Simulation summary

compound & symmetry & case & measured & theory & remark & result \\
\hline
CLaSi$_{2}$W$_{2}$ & No. 123 & - & - & r²SCAN & - & enthalpy of formation -0.44 eV per atom \\
rock-salt AsIn & - & - & - & r²SCAN & - & near-Fermi-level density of states (DOS, window half-width ≈ 0.2 eV) 0.543 states/eV per atom; Fermi-surface average of v$_{F}$ 7.924 10⁵ m/s \\
Br$_{3}$Pu & - & free-standing 2D crystal & - & LDA+U+SOC & - & EA 4.53 eV \\
wolframite NiO$_{4}$W & - & - & band gap = 2.97 eV (wolframite) & HISS & not the ground state & calculated VBM–CBM gap 4.51 eV \\
wurtzite-stannite Cu$_{2}$S$_{4}$SnZn & - & under 4 GPa pressure & Cu2S4SnZn (I-4) at ambient pressure: refractive index = 2.817 (at 590.4 nm, 300 K, spectroscopic ellipsometry) & GGA-PBEsol & - & energy at which optical absorption first reaches 10 per micrometre 1.778 eV; reflectance (589 nm) 28.23 %; refractive index at 589 nm 3.121; extinction coefficient at 589 nm 0.643; refractive index at 193 nm 2.340; extinction coefficient at 193 nm 1.923 \\
Br$_{3}$Si & No. 148 & same cell size and shape as SiI$_{3}$ & - & TASK & doubtful & hole eff. mass (directional harmonic avg.) 3.134 m_e \\
CoIn$_{5}$Y & No. 123 & +2.4% uniaxial strain parallel to [001] & - & DFT-LDA & - & mean atomic volume 21.0 A^3/atom \\
FeGaMnV & No. 216 & uniaxially strained by +3.6% along [111], zero transverse strain & - & GGA-PBEsol & - & near-Fermi-level density of states (DOS, window half-width ≈ 0.2 eV) 0.702 states/eV per atom; Fermi-surface average of v$_{F}$ 1.858 10⁵ m/s; DOS spin polarization near E$_{F}$ -85.18 %; largest atomic spin magnetic moment 0.879 μB; magnetocrystalline anisotropy K per atom (K > 0 for an easy axis) 0.005 meV/atom; magnetocrystalline anisotropy energy per unit volume (positive values favor an easy axis) 0.068 MJ/m³ \\